* stannite Cu2ZnSiTe4 in I-42m, Se substituting for Cu, 1 in 10: PET-OMat-S+D3(BJ) (machine-learned potential) substitution energy E_sub 1.30 eV
* V3Zr3C in Fd-3m, B-for-C substitution (B_C), 1 out of 4: vdW-DF2 (remark: doubtful: it includes the strain energy of another functional's geometry) substitution energy E_sub 1.14 eV
* CuAu-ordered copper indium sulfide in P-4m2, Re-for-In substitution (Re_In), 1 out of 8: MACE-MPA-0 (machine-learned potential) substitution energy E_sub 2.63 eV
* Zr2N in I41/amd, O substituting for N, 1 in 10: PBEsol substitution energy E_sub -1.57 eV
* CaB2C2 in I4/mcm, Y-for-Ca substitution (Y_Ca), 1 out of 8: r2SCAN+rVV10 (remark: doubtful: it includes the strain energy of another functional's geometry) substitution energy E_sub -0.73 eV
* ordered In0.25Ga0.75Se, Al-for-Ga substitution (Al_Ga) (site 3 of 3) in a sheet, 1 out of 12: HSE06 (remark: doubtful: it includes the strain energy of another functional's geometry) substitution energy E_sub -0.40 eV
* Pd2B in Pnnm, Ge-for-Pd substitution (Ge_Pd), 1 out of 16: r2SCAN+SOC (remark: doubtful: it includes the strain energy of another functional's geometry) substitution energy E_sub 2.30 eV
* Mn2SnS4 in Cmmm, P substituting for S (5-fold site), 1 in 16: BLYP (remark: doubtful: it includes the strain energy of another functional's geometry) substitution energy E_sub 1.81 eV
* InAuMg in F-43m, Cd-for-In substitution (Cd_In), 1 out of 16: HSE06 (remark: doubtful) substitution energy E_sub 0.27 eV
* Cu (copper) in Fm-3m, Cr on a lattice site (Cr_Cu), 1 out of 27: LDA (remark: doubtful: it includes the strain energy of another functional's geometry) substitution energy E_sub 2.25 eV
* ordered Ag3In0.5Al0.5 in R-3, Pb-for-In substitution (Pb_In), 1 out of 4: HSE06 (remark: doubtful) substitution energy E_sub 0.50 eV
* TiCu2Rb2Te4 in C222, Cd-for-Cu substitution (Cd_Cu) (site 2 of 2), 1 out of 8: r²SCAN substitution energy E_sub 0.45 eV
* PtSn3S4Se4 in Pm, Al-for-Sn substitution (Al_Sn) (next to 3 S and 3 Se), 1 out of 6: PET-OMat-S+D3(BJ) (machine-learned potential) substitution energy E_sub -0.61 eV
* TiMo6Al in Pm-3, Zn substituting for Al, 1 in 4: r²SCAN substitution energy E_sub 0.94 eV
* Cu4Nb5Si4 in I4/m, Pd-for-Cu substitution (Pd_Cu), 1 out of 12: r²SCAN substitution energy E_sub -0.40 eV
* CdHg3ZnTe5 in R3m, Bi substituting for Te (site 4 of 5), 1 in 20: HSE06 substitution energy E_sub 2.14 eV